Simulation summary

We ran mTASK on scandium gallium nitride (ScGa2N3) (space group No. 44) (remark: doubtful) and found that its hole effective mass (harmonic mean over directions) is 1.940 m_0.

When MgScSi2 (space group P4/mmm) is calculated with DFT (PBEsol), the lowest zone-centre optic mode frequency (negative when imaginary) is 145.1 1/cm.

We ran LAK on AuCuF6 (space group R-3) (remark: doubtful: it includes the strain energy of another functional's geometry) and found that its ΔE_f is -1.47 eV per atom.

When KClF6 (space group No. 148) (under uniaxial strain of +0.75% in the [11-20] direction) is calculated with r2SCAN meta-GGA, the unit-cell parameter c is 7.100 Å, the mass per unit volume is 2.773 g/cc, the avg. NN distance r_NN is 1.930 Å, the shortest bond length from F to its first coordination sphere is 1.795 Å, the maximum distance from F to its first-shell neighbors is 1.796 Å and the average lateral strain is -0.161 %.

When lead tin sulfide (Pb3SnS4) (space group No. 166) ((0001) plane strained biaxially by -1.2%) is calculated with DFT (PBEsol), the lowest zone-centre optic mode frequency (negative when imaginary) is 40.85 1/cm.

When tantalum molybdenum carbide (TaMoC2) (space group No. 174) is calculated with PET-MAD-S 1.6 (machine-learned potential), the G_VRH is 136.2 GPa, the polycrystalline Young's modulus (Hill) is 352.4 GPa, the elastic constant C11 is 431.1 GPa, the elastic constant C12 is 255.2 GPa, the elastic constant C13 is 132.5 GPa and the elastic constant C33 is 669.8 GPa.

When AlGaMgSeSTe2 (space group No. 1) ((010) plane strained biaxially by +1%) is calculated with r²SCAN+D4, the theoretical direct band gap is 2.379 eV.

We ran HSE06 hybrid DFT on intermetallic TaHf2W3 (space group No. 123) and found that its bulk elastic modulus is 199 GPa.

When intermetallic LiMgLaPd2 (space group No. 119) (under uniaxial strain of +1.6% in the [100] direction) is calculated with r2SCAN meta-GGA, the lowest zone-centre optic mode frequency (negative when imaginary) is 78.97 1/cm.

We ran r2SCAN meta-GGA on MgAgAl4 (space group C2/m) (+1.6% biaxial strain in the (001) plane) and found that its lowest zone-centre optic mode frequency (negative when imaginary) is 80.93 1/cm.

When ordered W0.75Mo0.25 (space group No. 223) is calculated with PET-OMAD-S (machine-learned potential), the G_VRH is 128.1 GPa, the polycrystalline Young's modulus (Hill) is 335.7 GPa, the elastic constant C11 is 535.0 GPa, the elastic constant C12 is 173.7 GPa, the elastic constant C44 is 101.5 GPa and the ν_VRH is 0.310.

We ran r2SCAN meta-GGA on Sn6SiO8 (space group No. 216) (under an applied pressure of 10 GPa) and found that its lowest zone-centre optic mode frequency (negative when imaginary) is -103.5 1/cm.

We ran r2SCAN meta-GGA on InSnRbBr2Cl4 (space group No. 5) and found that its volume is 35.1 Å³ per atom.

We ran DFT-LDA on intermetallic MgTiPdIn (space group No. 99) and found that its electronic density of states near the Fermi level (within about 0.2 eV) is 0.875 states/eV per atom.

When intermetallic HgPt3Al8 (space group No. 221) is calculated with HSE06 hybrid DFT, the bulk elastic modulus is 100 GPa.

We ran r2SCAN meta-GGA on SrCaNH (space group R3m) and found that its electron effective mass m* is 0.70 m_0.

When Cu5Ag (space group P-6m2) is calculated with r2SCAN meta-GGA, the electrical resistivity at 300 K is 2.9 uOhm cm.

We ran DFT (PBEsol) on calcium aluminum tantalum oxide (Ca2AlTaO6) (space group No. 148) and found that its electron effective mass m* is 1.24 m_0.

When Cs4RbCuO2Te (space group P4/mmm) (+3.38% shear strain between [110] and [001]) is calculated with DFT (PBEsol), the theoretical direct band gap is 0.760 eV.

We ran MACE-MPA-0 (machine-learned potential) on intermetallic Zr4Ta4HgAu3 (space group No. 107) and found that its bulk elastic modulus is 139 GPa.

When ZrSiC2 (space group No. 186) is calculated with PET-OMAD-S+D3(BJ) (machine-learned potential), the volume is 13.0 Å³ per atom.

When Sn2Zn2S3Se (space group No. 8) is calculated with r2SCAN meta-GGA (remark: doubtful: it relaxed to a cell whose proportions differ from the given one's by over 8%), the transverse elastic wave velocity in the polycrystal is 1.515 km/s and the Debye temperature from elastic constants is 166.2 K.

When TeSe3O8 (space group No. 40) (under uniaxial strain of -3% in the [010] direction) is calculated with HSE06+D3(BJ), the theoretical electronic band gap is 4.62 eV.

We ran r2SCAN meta-GGA on strontium gallium aluminum sulfide (SrGaAlS4) (space group No. 125) and found that its ΔE_f is -1.54 eV per atom.

We ran MACE-MPA-0+D3(BJ) (machine-learned potential) on ZrHf2SSe5 (space group No. 8) and found that its lowest zone-centre optic mode frequency (negative when imaginary) is 53.67 1/cm.

We ran DFT (PBEsol) on lanthanum iridium silicide (LaIrSi3) (space group No. 107) and found that its electronic density of states near the Fermi level (within about 0.2 eV) is 0.324 states/eV per atom.

When YScIn2N4 (space group P4/mmm) (+1.2% biaxial strain in the (001) plane) is calculated with DFT (PBEsol), the energy difference ΔE with respect to the unstrained lattice is 3.736 meV/atom and the mean in-plane stress σ_∥ (positive = tensile) is 3.690 GPa.

When gallium aluminum nitride (GaAl2N3) (space group No. 156) (under an applied pressure of 1.5 GPa) is calculated with r2SCAN meta-GGA, the ΔV/V_0 is -0.708 %.

We ran DFT-LDA on intermetallic La2Rh (space group No. 166) (remark: doubtful: it includes the strain energy of another functional's geometry) and found that its ΔE_f is -0.45 eV per atom.

When LaHfNbO6 (space group P-31c) (-1% biaxial strain in the (0001) plane) is calculated with DFT (PBEsol), the energy difference ΔE with respect to the unstrained lattice is 2.580 meV/atom and the mean in-plane stress σ_∥ (positive = tensile) is -2.953 GPa.

We ran DFT-LDA on Ti2Ta3CN4 (space group No. 187) (remark: doubtful: it includes the strain energy of another functional's geometry) and found that its ΔE_f is -1.34 eV per atom.

When intermetallic AgAl3 (space group No. 47) (same cell size and shape as NiAl3) is calculated with BEEF-vdW, the lowest zone-centre optic mode frequency (negative when imaginary) is 137.3 1/cm.